crystal	system	functional	remark	result
Pd segregated at the Σ5 (310)[001] symmetric tilt grain boundary in bcc Mo	one solute atom per 0.78 nm²	RPBE	only its sign in r2SCAN was checked against measurements	solute-induced change in the work of separation per solute atom in the Rice-Wang model, lowest-energy site on either fracture surface (negative = embrittling) -1.15 eV
Zn occupying an Al site at the coincidence-site-lattice Σ5 (310)[001] symmetric tilt boundary in θ-CuAl2	one solute atom per 0.91 nm²	r2SCAN	not checked against measurements	solute-induced change in the work of separation per solute atom in the Rice-Wang model, lowest-energy site on either fracture surface (negative = embrittling) -0.13 eV; W_sep(segregated) − W_sep(clean), solute at the lowest-energy site on either fracture surface -0.02 J/m^2; free surface segregation energy E_seg (bulk CuAl2 substitutional reference, solute in its lowest-energy site on either fracture surface, exothermic negative) -0.37 eV
niobium at the coincidence-lattice interface of rhodium (111) with the oxygen-terminated (0001) face of α-quartz SiO2	one solute atom per 0.81 nm², matched at 13:4 surface cells, rotated by 13.9°, SiO2 strained by -1.5% and -1.5%	r2SCAN	this method missed its lab check; an idealized interface, with no sites tried inside the SiO2; may depend strongly on the coverage; the host has moments that may be an artifact; the fracture surfaces are metastable; the bare oxygen-rich face may have a lower form	Δ(2γ_int) per solute atom in the Rice-Wang model, solute on the Rh fracture surface (negative = embrittling) 2.24 eV; W_sep(segregated) − W_sep(clean), solute on the Rh free surface 0.44 J/m^2
W substituting for Co at the coincidence interface of Si-terminated CoSi2(111) with β-Si3N4(0001)	one solute atom per 0.49 nm², matched at 4:1 surface cells, rotated by 0°, Si3N4 strained by -1.2% and -1.2%	RPBE	the same calculation in r2SCAN missed its lab check; an idealized interface, with no sites tried inside the Si3N4; depends on the coverage, as the cell is narrow; the fracture surfaces are metastable	free-surface minus interface segregation energy per solute atom (Rice-Wang, negative = embrittling), with the solute on the CoSi2 fracture surface 0.20 eV